Computed values

As measured, Sn (I41/amd) has a bulk modulus of 54.5 GPa.
Q: What does DFT-PBEsol give for Sn in Pm-3m?
A: The B_0 is 54 GPa.

Task: estimate the PET-OMat-S (machine-learned potential) result for ordered Ge₂.₅Sn₀.₅N₄ in #82.
Answer: lowest q = 0 optical phonon frequency ν_opt (minus sign if imaginary) 106.5 cm^-1

Task: estimate the GW (G0W0 from PBE) result for Al6P5As in P3m1 (+2% biaxial strain in the (0001) plane).
Answer: theoretical VBM–CBM gap 2.08 eV

When GaN (rock salt, Fm-3m) is measured, the bulk modulus is 208 GPa (high-pressure phase, bulk sample, high-pressure X-ray diffraction).
Task: estimate the PET-OMat-S (machine-learned potential) result for rock salt GaN (at 10 gigapascals).
Answer: B_0 246 GPa

Task: estimate the BLYP result for ordered Rb₀.₅Li₀.₅Au in #123 (at 8 gigapascals).
Answer: electronic density of states near the Fermi level (within about 0.2 eV) 0.195 states/eV per atom

Q: What does WC give for WReO₆ in #123 ((110) biaxial strain, ε = -3%)?
A: The theoretical VBM–CBM gap is 0.00 eV.

Q: What does DFT-PBE give for Sn2Si3Ge4C in P3m1 (remark: doubtful: the k-mesh, or the interpolation on it, may be too coarse)?
A: The DOS at E_F is 0.258 states/eV per atom.

Task: estimate the vdW-DF-C09 result for NiAsSe in #71.
Answer: formation energy per atom -0.03 eV/atom